DFT results

## Si(100)-(2×1), with one H on each dimer atom, one impact of a neutral 50 eV Ar atom, incident at 75° from the normal, on a line that passes 1.98 Å from H 1.4 Å above the top and 1.01 Å from H 1.4 Å above the top, slab at 0 K, depths below the host's highest atom, negative above it
r²SCAN molecular dynamics results
remark: one trajectory, not a mean
depth of the projectile (at 0.8 fs): -3.87 Å
depth of the projectile (at 5 fs): -3.70 Å
depth of the projectile (at 9.2 fs): -3.53 Å
depth of the projectile (at 13.4 fs): -3.37 Å
depth of the projectile (at 17.6 fs): -3.21 Å
depth of the projectile (at 21.8 fs): -3.05 Å

## restructured a-Si3N4 with NH2 and NH, one impact of a neutral 35 eV Ar atom, incidence ⊥ surface, N 1.12 Å off the incident axis at depth 4.2 Å, Si 0.41 Å off it at depth 5.2 Å, slab T = 0 K, depth from the top host atom (+ below, − above)
r²SCAN molecular dynamics results
remark: one trajectory, not a mean; a learned potential made the glass
depth of the projectile (at 31.5 fs): 2.84 Å
depth of the projectile (at 37.6 fs): 3.46 Å
depth of the projectile (at 43.1 fs): 3.89 Å
depth of the projectile (at 71.3 fs): 4.29 Å
depth of the projectile (at 126.8 fs): 3.35 Å
depth of the projectile (at 190.9 fs): 1.60 Å

## bare monoclinic HfO2(-111), one impact of a neutral 50 eV Xe atom, incident along the normal, on a line that passes 0.80 Å from O 1.2 Å below the top and 1.59 Å from Hf 1.2 Å below the top, slab at 0 K, depths below the host's highest atom, negative above it
r²SCAN molecular dynamics results
remark: one trajectory, not a mean
depth of the projectile (at 1.3 fs): -3.34 Å
depth of the projectile (at 8.9 fs): -2.69 Å
depth of the projectile (at 16.5 fs): -2.04 Å
depth of the projectile (at 24.1 fs): -1.39 Å
depth of the projectile (at 31.8 fs): -0.74 Å
depth of the projectile (at 40.4 fs): -0.10 Å